Computed values

| Formula | System | Theory | Remark | Reverse activation barrier from the adsorbed product [eV] |
|---|---|---|---|---|
| reaction cyclo[C(C)CCHC(CC)CHCH]* → CCHC(CC)CHCHCC* on Ru(0001) precovered with 9.8 O per nm² | slab area 1.02 × 10⁻¹⁴ cm² per cell | rev-vdW-DF2 | this method missed its lab check on clean surfaces' barriers; the layer rearranges into a higher form than its reference, and a lower one may exist; an adsorbed state may be short-lived | 0.84 |